Compound	Case	Method	Remark	Ta 4f7/2 core-level shift with respect to the substrate line [eV]
bare cubic TaN(100), distorted	surface Ta atom (bonded to 4 N, and to N of the adsorbate; 0.5 Å below the adsorbate-free surface's top heavy atom) beside intact adsorbed W(NtBu)2(NMe2)2, coverage 0.65 per nm²	PBEsol ΔSCF on r²SCAN+rVV10 geometries	its lab check passed, but had no case like this; the thin slab distorts; the surface is metastable, as it has a lower form; the slab is probably too thin, so it may be 0.4 eV off; at best metastable, as a reacted form is lower; a bond of the surface opens	-0.60